Calculated properties

LAK on r2SCAN geometries run on a-InGaZnO (In:Ga:Zn = 3:1:2), O atom (bonded to 2 In, 1 Ga and 1 Zn; 3.10 Å from the defect) at an O vacancy (charge +2; the missing O was bonded to 1 In, 1 Ga and 2 Zn; nearest metals Zn at 2.3 Å, In at 2.7 Å, Zn at 2.7 Å, Ga at 2.9 Å and Ga at 3.3 Å) (remark: such values missed their lab check; a learned potential made the glass) finished: oxygen-17 quadrupolar coupling C_Q = 3.37 MHz
rev-vdW-DF2 run on HCl adsorbed on Si-terminated tetragonal MoSi2(112) precovered with 9.7 F per nm², 1.24 nm² cell (remark: the surface itself rearranges; may include a further rebuilding of the surface) finished: chlorine–hydrogen bond length in the adsorbate = 1.30 Å
r2SCAN+rVV10 run on hydrogen-terminated Ge(110) surface, reaction SnCl4(g) + H* → SnCl3* + HCl(g) (exchange with a surface group; the two bonds swap partners) at a surface Ge atom, 1.36 nm² simulation cell (remark: not checked against measurements) finished: energy of adsorption before reaction, with negative values for bound states = -0.34 eV, energy of reaction between isolated reactants and isolated products = -0.29 eV, energy of the adsorbed products relative to the separated reactants, before desorption = -0.56 eV, energy required to desorb the gaseous product = 0.27 eV
ωB97X-D3(BJ) run on gas-phase reaction GaF3 + CH3OH → Ga(CH3O)F2 + HF finished: r(Ga–F) of the reacting bond in the first reactant = 1.73 Å, Mayer bond order in reactant 1 of the Ga–F bond involved in the reaction = 1.06, Ga partial charge in the first reactant (Hirshfeld scheme) = 0.83 e, d(H–O) of the reacting bond in the second reactant = 0.96 Å, BO_Mayer(H–O) of the reacting bond in reactant 2 = 0.98
r2SCAN+rVV10//rev-vdW-DF2 run on SiH3I(ads) → SiH2I(ads) + H(ads) on Si-terminated tetragonal WSi2(112) (remark: not checked against measurements) finished: ΔE_rxn (species adsorbed separately) = -1.32 eV
r2SCAN+rVV10 run on layered hexagonal (held flat) Al0.75Sc0.25N with Y on 8.33% of the cation sites, clamped to the wurtzite phase's (0001) plane at 0% biaxial strain, one quasi-random Al32Sc12Y4N48 cell finished: mean Bader net atomic charge on aluminum = 2.51 e, mean Bader net atomic charge on yttrium = 1.92 e, mean Bader net atomic charge on scandium = 1.85 e, mean Bader net atomic charge on nitrogen = -2.30 e
scalar-relativistic r2SCAN run on isolated neutral Zr–Nb atom pair, in the lowest electronic state located finished: E_HOMO at R = 0.7 Å = -4.16 eV, E_HOMO at R = 0.8 Å = -4.46 eV, E_HOMO at R = 0.9 Å = -5.04 eV, E_HOMO at R = 1 Å = -5.64 eV, E_HOMO at R = 1.1 Å = -4.85 eV, E_HOMO at R = 1.2 Å = -4.74 eV
r2SCAN on r2SCAN+rVV10 geometries run on AlN in non-crystalline form, reaction Al-N + HBr → Al-Br + H-N of one molecule with one Al-N bond, lowest identified by screening such bonds (remark: the same calculation in r2SCAN+rVV10 missed its lab check on reaction energies; a learned potential made the glass; the search is unsure in glasses with a metal; the attacked bond doesn't fully break) finished: ΔE_r with respect to the isolated gas molecule and the empty glass host (exothermic if < 0) = -0.39 eV
PBEsol run on structurally amorphous Rh65C35, melt-and-quench method (remark: some light atoms bonded to each other; a learned potential made the glass) finished: density of states at the Fermi level = 0.68 states/(eV atom)
r2SCAN+rVV10 run on unsupported (111) nanosheet comprising 5 cationic layers of orthorhombic Pca21-ZrO2, [001] polar axis, 1×2 in-plane supercell, 1 extra O²⁻ on the positive surface and 1 missing from the negative surface per 92 Å² (remark: not checked against measurements; the k-mesh can miss a band edge) finished: ionization energy at the positive polar face = 7.06 eV, ionization energy (IE) at the face with negative polarization charge = 6.77 eV, depth of the conduction band minimum below the vacuum level of the positive polar face = 3.11 eV, electron affinity of the negative polar surface = 2.82 eV, theoretical energy band gap (counting any surface states) = 3.95 eV
r2SCAN-D4/SMD//B3LYP-D4 with no outer waters run on complexation of aqueous [RuO2F(OH)(H2O)] by HF to form [RuO2F2(H2O)] with loss of H2O (remark: not checked against measurements, and ωB97M-V/SMD's mean absolute error on binding constants is 8.1 log units) finished: log K at 25 °C = -0.2
optB88-vdW//rev-vdW-DF2 run on AlH2Br(ads) on Al3Ti(110) with Al termination (remark: the same calculation in rev-vdW-DF2 missed its lab check on binding energies) finished: harmonic Gibbs free energy of adsorption at 10 Pa and 200 °C = -0.58 eV, harmonic Gibbs free energy of adsorption at 10 Pa and 300 °C = -0.31 eV, harmonic Gibbs free energy of adsorption at 10 Pa and 400 °C = -0.05 eV
r2SCAN ΔSCF run on wurtzite ZnO [P63mc, no. 186], N–Al defect pair (N_{O}–Al_{Zn}), charge 0, atom: O with 1 Al at 1.81 Å and 3 Zn at 2.01 to 2.05 Å, 1.8 Å from the defect (remark: such values missed their lab check) finished: O 1s binding energy shift with respect to the pristine bulk = 0.52 eV, initial-state component of the oxygen 1s XPS chemical shift, referenced to the defect-free host = 0.31 eV, final-state contribution to the O 1s core-level shift relative to the perfect crystal = 0.21 eV
r2SCAN+rVV10 run on stepped 4H-SiC(0001) surface with bilayer steps, H-terminated except at the reaction site, reaction NH3(g) → NH2* + H* (dissociative adsorption) at two neighbouring atoms of a step's edge (bare C and bare C), 2.62 nm² simulation cell finished: R(N-C) in the transition-state geometry, new bond = 1.52 Å, R(H-C) in the transition-state geometry, new bond = 1.65 Å, TS bond length of the N–H bond that is cleaved = 1.27 Å, lower limit of the transition-state imaginary frequency = 1223 1/cm
HSE06 run on Σ53 (720)[001] symmetric tilt grain boundary in diamond-cubic Si (remark: not checked against measurements) finished: W_sep = 2.65 J/m²
RPBE + transition-state theory with r2SCAN vibrations run on Al3Ta [I4/mmm, no. 139], D0_22 structure, 0.2 at.% excess Al (remark: the same calculation in r2SCAN missed its lab check on diffusion in compounds; a lower path may exist) finished: E_a of the formula-unit net-transport diffusivity (not tracer) at 300 °C, ⊥ c = 3.93 eV, log10 D of whole formula units (D in cm²/s, net transport, not tracer) at 100 °C, perpendicular to the c axis = -53.6, log10 D of whole formula units (D in cm²/s, net transport, not tracer) at 300 °C, perpendicular to the c axis = -35.1, log10 D of whole formula units (D in cm²/s, net transport, not tracer) at 400 °C, perpendicular to the c axis = -30.0
ωB97M-V//ωB97X-D3(BJ) run on dipolar dissociation (DD) channel e⁻ + TaO2(OH) → [OH]⁻ + [TaO2]⁺ + e⁻ (gas phase) (remark: not checked against measurements) finished: thermochemical onset at 0 K = 11.91 eV
r2SCAN with HSE06 band edges + a polaron self-interaction correction run on ZrSiO4 [I41/amd, no. 141], substitutional Mg impurity at the Zr site (remark: a charge may not be stable; such peaks were too low in GaN) finished: luminescence peak if a centre of charge -1 captures an electron radiatively = 3.80 eV
HSE06 on r2SCAN+rVV10 geometries run on lanthanum–aluminum co-doped tetragonal ZrO2 (P42/nmc), on 3.12% and 3.12% of cation sites respectively, with 1.56% of O sites vacant as compensation, zero pressure, one Zr30LaAlO63 SQS (remark: the same calculation in r2SCAN+rVV10 missed its lab check) finished: relative energy with respect to the ferroelectric Pca2_1 phase = -13.3 meV per formula unit
TASK run on an O vacancy near the interface of amorphous Al2O3 on amorphous SiO2, 4.4 Å into the amorphous Al2O3 from interface 1, at a site bonded to 3 Al (remark: one site in one model; shallow levels aren't counted; a lower structure may be missing) finished: q(E_F = E_VBM), a-Al2O3 = 2 e, defect charge state with the Fermi level at the conduction band edge of amorphous Al2O3 = -2 e
r2SCAN on r2SCAN+rVV10 geometries run on amorphous porous organosilicate (SiCOH) with a 2:3 molar ratio of methyl groups to silicon (Si27C18O45H54 structural model), one Ar atom, site of lowest insertion energy in one supercell, nearest atom of the unperturbed glass 2.88 Å from its center, tightest contact Ar–H 3.01 Å (remark: not checked against measurements; the glass is a bond-switching model) finished: ΔE_sol (free gas → dissolved state, negative if exothermic) = -0.06 eV
HSE06 (relaxed in HSE06) + transition-state theory with r2SCAN prefactors run on H interstitial in amorphous InGaZnO4, S1 (168-atom structural model) (remark: a learned potential made the glass; the activation energy is too high, to judge by measurements; the highest saddle's energy is only estimated) finished: Arrhenius E_a of defect diffusivity D, charge +1, 100–400 °C = 1.35 eV, base-10 logarithm of the diffusivity prefactor D_0 in cm²/s in the +1 charge state, 100–400 °C = -0.1
rev-vdW-DF2//r2SCAN+rVV10 run on a-Si3N4 with an areal density of 4.3 per nm² for NH2 and 4.3 per nm² for NH, reaction NH2* + imidazole → N2C3H3* + NH3, 1.16 nm² periodic slab model (remark: not checked against measurements; its edge-sharing tetrahedra may be unusually reactive; one patch of a glass that a learned potential made; other bonds change too; the slab has a lower form) finished: energy of the adsorbed products relative to the separated reactants = -0.54 eV, ΔE, separated reactants → separated products = -0.39 eV, energy of desorption of the volatile product = 0.15 eV
optB88-vdW//r2SCAN+rVV10 run on methylated amorphous SiO2 as a model for SiOCH, with 2.8 Si–CH3 nm⁻² and 1.4 OH nm⁻², reaction O-H* + RuCp2 → O-Ru(C5H5)* + CpH (RuCp2 = bis(cyclopentadienyl)ruthenium) at a full inhibitor layer of acetic acid (bound by AcOH + OH* → C2H3O2* + H2O; 0.7 per nm²), 1.45 nm² periodic slab model (remark: not checked against measurements; one patch of a glass that a learned potential made; the slab may have a lower form) finished: ΔE_TS (vs. separated reactants) = 1.62 eV, ΔE‡ (from the adsorbed state) = 2.35 eV, inhibitor-induced shift in transition-state energy (inhibited minus uninhibited surface, each at its best site) = 0.57 eV, energy of the adsorbed products relative to the separated reactants = 0.78 eV, ΔE, separated reactants → separated products = 2.24 eV